Simulation summary

[PET-OMat-S (machine-learned potential)] ZrNi2Ge3 (I4/mmm): heat of formation = -0.5 eV per atom
[r2SCAN] Li3PSe4 (I-42m): heat of formation = -0.9 eV per atom
[OFR2] VPt4S6Se4 (P3m1) (remark: doubtful: it includes the strain energy of another functional's geometry): heat of formation = -0.5 eV per atom
[PBEsol] TiTa2NiAl8 (Fmmm), Fmmm chemical order, 80% hetero-pairs: heat of formation = -0.3 eV per atom
[r2SCAN+SOC] V4Pt5Pd (P4/mmm): heat of formation = -0.5 eV per atom
[HSE06] TiNb2In (P42/mmc): heat of formation = -0.1 eV per atom
[BEEF-vdW] Co3Cu3Sn2 (Pm) (remark: doubtful: it includes the strain energy of another functional's geometry): heat of formation = 0.1 eV per atom
[HSE06] CrPt2 (Cm) (remark: doubtful): heat of formation = -0.2 eV per atom
[rVV10] C22H32S4 (P-1): heat of formation = -0.1 eV per atom
[PBEsol] AuGaTe2 (I4/mcm): heat of formation = 0.1 eV per atom
[BEEF-vdW] TaWN2 (Imm2): heat of formation = -0.5 eV per atom
[r2SCAN] CsCl-type indium monoselenide: heat of formation = -0.3 eV per atom [experimental value: InSe (phase not stated): formation enthalpy -28.2 kcal/mol (298 K, combustion calorimetry)]
[HSE06] K2MgPbI6 (Fm-3m): heat of formation = -1.2 eV per atom
[r2SCAN] CsScZnF6 (P312): heat of formation = -3.4 eV per atom
[PBEsol] IrCo4Pt2 (R3m): heat of formation = 0.1 eV per atom
[r2SCAN+D3(BJ)-ATM] MoNb2WSe8 (Pmm2): heat of formation = -0.8 eV per atom